Computed values

formula  space group  method  hole mass (harmonic mean over directions) [m_e]
Be3Zn3S4Te2  #156  r2SCAN  0.372